First-principles data

We ran RPBE on Rh self-diffusion along the coincidence interface of Rh(111) with β-Si3N4(0001) (25:3 heterointerface supercell, azimuthal angle 30°, misfit strain of 2% and 2% accommodated in Si3N4) (remark: the same calculation in r2SCAN missed its lab check; an idealized interface) and found that its Rh vacancy migration energy along [-101] is 1.19 eV, its Rh vacancy migration energy along [1-21] is 1.19 eV, its Rh SIA migration energy along [-101] is 2.01 eV and its Rh SIA migration energy along [1-21] is 2.01 eV. When Rh self-diffusion along the coincidence interface of Rh(111) with Ti-terminated TiN(111) (16:13 heterointerface supercell, azimuthal angle 13.9°, misfit strain of -0.4% and -0.4% accommodated in TiN) is calculated with DFT-r2SCAN (remark: this method missed its lab check; an idealized interface), the Rh vacancy migration energy along [-101] is 1.80 eV, the Rh vacancy migration energy along [1-21] is 1.80 eV, the Rh SIA migration energy along [-101] is 1.42 eV and the Rh SIA migration energy along [1-21] is 1.42 eV. When Rh self-diffusion in bulk Rh is calculated with RPBE (remark: the same calculation in r2SCAN missed its lab check), the migration barrier of the Rh vacancy is 1.74 eV and the migration barrier of the Rh self-interstitial is 0.20 eV. We ran DFT-PBEsol on Rh self-diffusion along the coincidence interface of Rh(111) with Al-terminated α-Al2O3(0001) (matched at 3:1 surface cells, rotated by 30°, Al2O3 strained by -2.2% and -2.2%) (remark: the same calculation in r2SCAN missed its lab check; an idealized interface; the cell's two interfaces act on each other across the thin layer) and found that its Rh vacancy migration energy along [-101] is 1.67 eV, its Rh vacancy migration energy along [1-21] is 1.67 eV, its Rh SIA migration energy along [-101] is 1.70 eV and its Rh SIA migration energy along [1-21] is 1.70 eV. We ran RPBE on Rh self-diffusion along the coincidence interface of Rh(111) with Ti(0001) (commensurate 16:13 supercell, rotated 13.9°, with Ti strained 1.6%/1.6%) (remark: the same calculation in r2SCAN missed its lab check; an idealized interface; metastable, as the host can rebuild around the defect; a lower path may exist) and found that its Rh vacancy migration energy along [-101] is 1.58 eV and its Rh vacancy migration energy along [1-21] is 1.58 eV.